First-principles data

crystal & case & functional & remark & result \\
\hline
Cu2O(100) slab with 5.6 bridge-bonded OH per nm² (native Cu oxide model) & inhibitor layer of aniline (bound by aniline + OH* → C6H6N* + H2O), A = 1.43 nm² per cell & r²SCAN+rVV10 & this method missed its lab check on layers' densities and losses & reaction energy per added molecule from 4.2 to 4.9 per nm² 0.27 eV \\
5-layer WSe2 slab with the stacking sequence AbA-BaB-AcA-CbC-BcB & anion positions in capital letters, lowest atomic plane first & optB86b-vdW & not checked against measurements & interlayer gap d between layers 1 and 2 from the bottom, measured between facing atomic planes 3.188 angstrom; interlayer gap d between layers 2 and 3 from the bottom, measured between facing atomic planes 3.199 angstrom; interlayer gap d between layers 3 and 4 from the bottom, measured between facing atomic planes 3.198 angstrom; interlayer gap d between layers 4 and 5 from the bottom, measured between facing atomic planes 3.187 angstrom \\